DFT results

1. Nb4C2PS in P-6m2: optB88-vdW density of states within about 0.2 eV of the Fermi energy 0.417 states/eV per atom
2. TiRuCoGa in F-43m, cubic: PBEsol formation enthalpy -0.62 eV atom⁻¹
3. AgHg2TlTe4 in I-42m, tetragonal: PBEsol calculated energy band gap 0.00 eV
4. Ba2Cu in C2/m: r2SCAN volume 40.4 Å^3/atom
5. BeCdO2 in Pmc2_1, orthorhombic: N12 static k value 10.3
6. Cd2ZnSe2Te in P3m1, trigonal: LDA calculated energy band gap 0.60 eV
7. MgAs4O8 in P-1, triclinic: PBEsol (remark: doubtful) directionally averaged hole effective mass (harmonic mean) 1.580 m_e
8. Sn3ZnO4 in Amm2, orthorhombic, -1% biaxial strain parallel to (001): r²SCAN+D3(BJ) strain energy 2.013 meV/atom, average in-plane normal stress (+ tensile, − compressive) -1.915 GPa
9. barium azide in Fddd, orthorhombic: PBEsol compression modulus 33 GPa; vs experiment: BaN6 (P21/m): bulk modulus 42 GPa
10. W5Pt in Cmmm, orthorhombic: WC formation enthalpy 0.10 eV atom⁻¹
11. GeGa2O4 in Ama2, orthorhombic, -2% biaxial strain parallel to (010): MACE-MPA-0 (machine-learned potential) volume 15.1 Å^3/atom
12. La3YIn4O12 in Pm: r2SCAN electron band mass 0.44 m_e
13. TiPtAu in I4mm, tetragonal: PBEsol (remark: without LO-TO splitting) top zone-centre optical mode 225 cm^-1
14. rock-salt NaBr in Fm-3m, +2% uniaxial strain along [110]: GW (G0W0@PBE) calculated energy band gap 6.66 eV; vs experiment: unstrained NaBr (NaCl structure, Fm-3m): band gap 7.5 eV (approximate value)
15. CoWP2 in P6_3/mmc, hexagonal: PBEsol volume 12.9 Å^3/atom
16. In5GaP5As in P3m1, trigonal, +2% (11-20) biaxial strain, out-of-plane dimension fixed: PET-OMat-S (machine-learned potential) strain energy 8.867 meV/atom, average in-plane normal stress (+ tensile, − compressive) 2.589 GPa